DFT results

- ordered Sn0.5Ge0.5Se2 (P1, triclinic): PBEsol (remark: doubtful) hole mass (harmonic mean over directions) 1.651 m_e
- RbAuS2 (P4/mbm, tetragonal): r²SCAN (remark: doubtful) hole mass (harmonic mean over directions) 1.002 m_e
- GaBP2 (Cmmm, orthorhombic): mBJ hole mass (harmonic mean over directions) 0.400 m_e
- Ba2SeH2 (P-3m1, trigonal): LDA hole mass (harmonic mean over directions) 0.571 m_e
- Sr5N2SeS (Cm, monoclinic): GLLB-SC hole mass (harmonic mean over directions) 2.457 m_e
- Sn2NiF6 (P-3), sheet, 1 layer: r²SCAN+rVV10 (remark: doubtful) hole mass (harmonic mean over directions) 4.704 m_e
- ThPbBr6 (P-31c): r²SCAN+rVV10 hole mass (harmonic mean over directions) 0.633 m_e
- ordered SnS0.25Se1.75 (Cm, monoclinic): r²SCAN+D3(BJ) (remark: doubtful) hole mass (harmonic mean over directions) 0.945 m_e
- VH4O2ICl (Cm, monoclinic): PBEsol (remark: not the ground state; doubtful) hole mass (harmonic mean over directions) 3.525 m_e
- BiSbSSeTe (Pm, monoclinic): r²SCAN+D3(BJ) hole mass (harmonic mean over directions) 0.195 m_e, energy of mixing from Sb2SSeTe and Bi2SSeTe in the P21/m structure 1.746 meV/atom
- Bi4As4Se8TeS3 (Pm, monoclinic): rev-vdW-DF2 (remark: doubtful: the gap is so narrow that the bands may be inverted) hole mass (harmonic mean over directions) 0.234 m_e
- Pb4CdS3Se2 (I4mm, tetragonal): r²SCAN hole mass (harmonic mean over directions) 0.246 m_e
- HfGeO4 (P-421m, tetragonal): WC hole mass (harmonic mean over directions) 1.953 m_e
- YLu3S4Te2 (C2): r²SCAN hole mass (harmonic mean over directions) 0.349 m_e, shear modulus (Hill average) 27.54 GPa, Young's modulus (Hill average) 70.32 GPa, energy of mixing from Lu2S2Te and Y2S2Te in the Immm structure 1.330 meV/atom, Poisson's ratio (Hill average) 0.277, longitudinal speed of sound in a polycrystal 3.935 km/s
- V2O5 (P21/c, monoclinic), isolated sheet, 2-layer stack: r²SCAN+D3(BJ) (remark: doubtful) hole mass (harmonic mean over directions) 6.315 m_e
- HfZrTiPtS8 (P2/m, monoclinic): r²SCAN+D3(BJ) hole mass (harmonic mean over directions) 0.838 m_e, median energy of the optical transitions 3.260 eV
- RbLiSnBr6 (P312): r²SCAN (remark: doubtful) hole mass (harmonic mean over directions) 4.133 m_e
- Cd2HgSeTe2 (Cm, monoclinic): r²SCAN hole mass (harmonic mean over directions) 0.126 m_e
- LaAlF6 (Fm-3m, cubic): PBEsol (remark: doubtful) hole mass (harmonic mean over directions) 5.639 m_e
- Ga5BN6 (P-62m): GLLB-SC hole mass (harmonic mean over directions) 2.001 m_e
- SnZnSSe (P3m1, trigonal), isolated sheet, 2-layer stack: LDA hole mass (harmonic mean over directions) 1.672 m_e
- GaGeO3 (P-31m): SCAN+rVV10 hole mass (harmonic mean over directions) 0.847 m_e
- NaCu3ZrTe2S2 (Cmm2, orthorhombic): WC hole mass (harmonic mean over directions) 0.506 m_e
- CdI2-type SiS2, isolated sheet, 2-layer stack: LDA hole mass (harmonic mean over directions) 0.328 m_e
- Sb6S4Te5 (C2/m, monoclinic): r²SCAN hole mass (harmonic mean over directions) 0.599 m_e
- Ca2WO5 (C2, monoclinic): LAK (remark: doubtful) hole mass (harmonic mean over directions) 2.462 m_e
- Sn4Ge4Se5Te3 (Pm, monoclinic), isolated sheet, 2-layer stack: LDA (remark: doubtful: the cells may differ in a second way, such as a distortion that only some of them made, so their differences needn't come from the stated change) hole mass (harmonic mean over directions) 0.254 m_e
- Ag2In2Te3S (C2, monoclinic): r²SCAN hole mass (harmonic mean over directions) 0.185 m_e, energy of mixing from AgInTe2 and AgInS2 in the I-42d structure 15.78 meV/atom
- Ca2In2S5 (P-3m1, trigonal), isolated sheet, 1 ML: rSCAN hole mass (harmonic mean over directions) 0.530 m_e
- InSb3S6 (P21/m): rVV10 hole mass (harmonic mean over directions) 1.009 m_e, shear modulus (Hill average) 8.49 GPa, Young's modulus (Hill average) 22.78 GPa, Poisson's ratio (Hill average) 0.341
- In4Ga2SbP5 (C2): PBEsol hole mass (harmonic mean over directions) 0.089 m_e, energy of mixing from In2GaP3 and In2GaSb3 in the P-4m2 structure 28.34 meV/atom
- Pt3NiO8 (R-3m), sheet, 2 layers: r²SCAN+rVV10 (remark: doubtful) hole mass (harmonic mean over directions) 3.041 m_e